The band of the O-H stretch of weakly hydrogen-bonded OH bonded to Si (one mode per cell) at the reacting site after the step O-H* + HfCl4 → O-HfCl3* + HCl on (111) face of silicon with one OH grafted onto each outermost silicon atom (slab model with a cell area of 1.2 nm²) was studied in DFT (PBEsol) (remark: not checked against measurements; an idealized termination; the product may have lower forms; rough, from few k-points), where its infrared intensity (per cell, summed over both in-plane directions) equals 620 km/mol. The band of the O-H stretch of weakly hydrogen-bonded OH bonded to Si (the higher in wavenumber of 2 such; 2 modes per cell) at the reacting site before the step O-H* + RuCp2 → O-Ru(C5H5)* + CpH on Q³ α-cristobalite SiO<sub>2</sub>(101) surface (4.9 SiOH nm⁻²) (slab model with a cell area of 1.6 nm²) was studied in r²SCAN+rVV10 (remark: not checked against measurements), where its infrared intensity (per cell, field normal to the surface) equals 8.9 km/mol. The band of the O-H stretch of hydrogen-bonded OH bonded to two Hf (the 2nd highest in wavenumber of 3 such; one mode per cell) at the reacting site before the step O-H* + (O)2HfCl2* → (O)3HfCl* + HCl (earlier: HfCl4 binds at O-H and loses Cl as HCl, then the grafted group loses Cl as HCl to another O-H; one surface proton had also moved) on OH-terminated monoclinic HfO<sub>2</sub>(001) (7.6 bridging OH nm⁻²) (slab model with a cell area of 1.1 nm²) was studied in r²SCAN+rVV10 (remark: not checked against measurements), where its infrared intensity (per cell, field normal to the surface) equals 3.0 km/mol. The band of the symmetric Mo-Cl stretch of Cl bonded to Mo (one mode per cell) at the reacting site after the step N-H* + MoCl5 → N-MoCl4* + HCl on β-Si<sub>3</sub>N<sub>4</sub>(0001) covered with NH<sub>2</sub> (6.0 nm⁻²) and NH (6.0 nm⁻²) (slab model with a cell area of 1.5 nm²) was studied in rev-vdW-DF2 (remark: not checked against measurements; other bonds also changed, which the equation doesn't show; the product may have lower forms; less sure, as it couples to atoms that were held), where its infrared intensity (per cell, field normal to the surface) equals 8.6 km/mol. The band of the symmetric C-H stretch of CH2 bonded to two C (2 modes per cell) at the reacting site after the step Ru(EtCp)2 → C14H17Ru* + H* (Ru(EtCp)2 dissociates at a C-H bond of an ethyl's CH3) on bare Ir(111) surface (slab model with a cell area of 1.0 nm²) was studied in rev-vdW-DF2 (remark: not checked against measurements; the product may have lower forms), where its infrared intensity (per cell, field normal to the surface) equals 4.1 km/mol. Within r²SCAN+rVV10, the band of the antisymmetric C-H stretch of CH3 bonded to N (the highest in wavenumber of 3 such; 9 modes per cell) at the reacting site after the step Hf(NMe2)4 → Hf(NMe2)3* + NMe2* on Ru(0001) covered by a quarter monolayer of hcp-hollow O in a (2×2) structure (slab model with a cell area of 1.0 nm²) (remark: not checked against measurements; the product may have lower forms) is found to have an infrared intensity (per cell, field normal to the surface) of 13 km/mol. The band of the bend of OH bonded to two Zr (the 3rd highest in wavenumber of 3 such; 2 modes per cell) at the reacting site before the step O-H* + HfCl4 → O-HfCl3* + HCl on OH-terminated monoclinic ZrO<sub>2</sub>(001) (7.5 bridging OH nm⁻²) (slab model with a cell area of 1.1 nm²) was studied in r²SCAN+rVV10 (remark: not checked against measurements; less sure, as it couples to atoms that were held), where its infrared intensity (per cell, field normal to the surface) equals 53 km/mol. Within DFT (PBEsol), the band of the antisymmetric Si-O stretch of O bonded to Ga and Si (mixed with the Ga-O stretch of O bonded to Ga and Si; one mode per cell) at the reacting site after the step O-H* + O-SiH2(NHtBu)* → (O)2SiH2* + tBuNH2 (earlier: SiH2(NHtBu)2 binds at O-H and loses NHtBu as tBuNH2) on amorphous InGaZnO<sub>4</sub> slab bearing 6.9 OH per square nanometer of surface (slab model with a cell area of 1.2 nm²) (remark: not checked against measurements; one small patch, and a learned potential made the glass; the product may have lower forms; rough, from few k-points) is found to have an infrared intensity (per cell, summed over both in-plane directions) of 280 km/mol. The band of the symmetric W-N stretch of N bonded to two C and two W (mixed with the motion of the slab's own bonds; one mode per cell) at the reacting site after the step SiMe3(NMe2) → SiMe3* + NMe2* on bare W(110) surface (slab model with a cell area of 1.1 nm²) was studied in rev-vdW-DF2 (remark: not checked against measurements; the product may have lower forms), where its infrared intensity (per cell, field normal to the surface) equals 0.8 km/mol. Within r²SCAN+rVV10, the band of the antisymmetric N-C stretch of CH3 bonded to N (one mode per cell) at the reacting site after the step SiMe3(NMe2) → SiMe3* + NMe2* on bare Ge(100), with buckled dimers (p(2×2)) (1.3 nm² cell) (remark: not checked against measurements; the product may have lower forms) is found to have an infrared intensity (per cell, field normal to the surface) of 2.3 km/mol. Within r²SCAN+rVV10, the band of the skeletal bend at C bonded to two C, Mo and N (mixed with the skeletal bend at CH bonded to two C and two Mo; the 2nd highest in wavenumber of 3 such; one mode per cell) at the reacting site after the step aniline → NHPh* + H* (aniline dissociates at a bond to H) on bare Mo(110) surface (slab model with a cell area of 1.1 nm²) (remark: not checked against measurements; the product may have lower forms) is found to have an infrared intensity (per cell, field normal to the surface) of 0.3 km/mol. The band of the wag of CH2 bonded to C and Si (mixed with the rock of CH3 bonded to C; twist of CH2 bonded to C and Si; 2 modes per cell) at the reacting site after the step O-H* + Si(nPr)Cl3 → O-Si(nPr)Cl2* + HCl on (0001)-oriented α-Al<sub>2</sub>O<sub>3</sub> with a hydroxylated surface (15.3 bridging OH sites/nm²) (slab model with a cell area of 1.4 nm²) was studied in r²SCAN+rVV10 (remark: not checked against measurements; the product may have lower forms), where its infrared intensity (per cell, field normal to the surface) equals 5.4 km/mol. Within r²SCAN+rVV10, the band of the rock of NH2 bonded to Al (the higher in wavenumber of 2 such; one mode per cell) at the reacting site after the step N-H* + Hf(NMe2)4 → N-Hf(NMe2)3* + HNMe2 on AlN(10-10) slab with a single H adsorbed on every top-layer N and a single NH<sub>2</sub> on every top-layer Al (slab model with a cell area of 0.9 nm²) (remark: not checked against measurements; noisy force constants; the product may have lower forms) is found to have an infrared intensity (per cell, field normal to the surface) of 1.4 km/mol.